Calculated properties

| crystal | symmetry | case | functional | remark | top zone-centre optical mode [cm^-1] |
|---|---|---|---|---|---|
| Co2Pd3Ni4 | C2/m | - | EAM (force field) | without LO-TO splitting | 255 |
| Zr4TiC2Se | P-6m2, #187 | - | DFT (PBEsol) | without LO-TO splitting | 564 |
| Zr2GeAs3 | P-4m2, #115 | - | DFT (PBEsol) | without LO-TO splitting | 229 |
| ZrSi4C5 | R3m, #160 | - | MACE-MPA-0 (machine-learned potential) | without LO-TO splitting | 812 |
| Ta2NbW2Mo4 | C2/m, #12 | - | PET-OMAD-S (machine-learned potential) | without LO-TO splitting | 250 |
| KPuCO5 | P63/mmc, #194 | - | DFT (PBEsol) | without LO-TO splitting | 1472 |
| NbNi5 | C2/m, #12 | - | MACE-MPA-0 (machine-learned potential) | without LO-TO splitting | 237 |
| RuFe2AlC | P4/mmm, #123 | - | MACE-MPA-0 (machine-learned potential) | without LO-TO splitting | 519 |
| HgGaSbS | R3m, #160 | - | SevenNet-l3i5 (machine-learned potential) | without LO-TO splitting | 274 |
| CaZrWO6 | P312 | - | BEEF-vdW | without LO-TO splitting | 748 |
| Rb3KCd2Pb2 | Pm, #6 | - | DFT (PBEsol) | without LO-TO splitting | 161 |
| C10H20MgO12 | P-1, #2 | pressurized to 0.5 GPa | r2SCAN+D3(BJ) | without LO-TO splitting | 3608 |